{"formula": "Ti2Ta2Ru5Al", "sg": "Amm2", "case": "+2% uniaxial strain along [001]", "xc": "r2SCAN", "energy relative to the unstrained cell [meV/atom]": 5.264, "uniaxial stress, positive in tension [GPa]": 5.894}
{"formula": "Mn3Co3AsP2", "sg": "No. 174", "xc": "PBEsol", "density [g/cm³]": 7.809, "mean distance to the nearest neighbour [Å]": 2.274, "lattice constant a [Å]": 5.871, "lattice constant c [Å]": 3.409, "mean distance from the Co site to its 4 nearest neighbours [Å]": 2.246}
{"formula": "cristobalite-type BPO4", "sg": "No. 82", "case": "+0.8% biaxial strain in the (001) plane", "xc": "mBJ", "electron effective mass [m_e]": 0.69}
{"formula": "Ga4PAs2Sb", "sg": "No. 25", "xc": "RPBE", "calculated band gap [eV]": 0.4}
{"formula": "PdNi", "sg": "No. 166", "xc": "LDA", "magnetic moment [μB/atom]": 0.5}
{"formula": "Fe2Pt3Pd3", "sg": "No. 99", "case": "-2.25% biaxial strain in the (001) plane, other dimensions held", "xc": "EAM (force field)", "energy relative to the unstrained cell [meV/atom]": 23.19, "mean in-plane stress, positive in tension [GPa]": -12.50}
{"formula": "Ca3Pb", "sg": "No. 221", "xc": "PBEsol", "remark": "doubtful: the average over energy may be far from the value at the Fermi level itself, and can even change the other way", "density of states within about 0.2 eV of the Fermi level [states/eV per atom]": 0.665, "mean Fermi velocity [10⁵ m/s]": 1.754}
{"formula": "VPtTe4", "sg": "No. 10", "xc": "LAK", "magnetic moment [μB/atom]": 0.3}
{"formula": "Sc2GaAlO6", "sg": "No. 146", "xc": "r2SCAN", "remark": "doubtful", "hole mass (harmonic mean over directions) [m_e]": 1.142}
{"formula": "IrCu5", "sg": "No. 166", "xc": "TPSS", "remark": "doubtful: it includes the strain energy of another functional's geometry", "formation energy [eV/atom]": 0.4}
{"formula": "PbSi3C3Sn", "sg": "P3m1", "case": "+1.6% biaxial strain in the (0001) plane, other dimensions held", "xc": "r²SCAN+rVV10", "energy relative to the unstrained cell [meV/atom]": 9.467, "mean in-plane stress, positive in tension [GPa]": 6.155}
{"formula": "VSnS2Se2", "sg": "No. 156", "case": "on the lattice of NbSnS2Se2", "xc": "PBE", "magnetic moment [μB/atom]": 0.2}
{"formula": "Mg2ZnO3", "sg": "No. 164", "case": "+1% biaxial strain in the (11-20) plane, other dimensions held", "xc": "PBEsol+D3", "electron effective mass [m_e]": 0.30}
{"formula": "Cr4GaSe8", "sg": "No. 216", "case": "on the lattice of Mo4GaSe8", "xc": "PBEsol", "mean distance to the nearest neighbour [Å]": 2.418, "mean distance from the Cr site to its 9 nearest neighbours [Å]": 2.758}
{"formula": "MgGeTi2O6", "sg": "No. 146", "xc": "rev-vdW-DF2", "hole mass (harmonic mean over directions) [m_e]": 7.001}
{"formula": "AlB3N2As2", "sg": "No. 25", "case": "at 2 GPa", "xc": "LDA", "electron effective mass [m_e]": 0.41}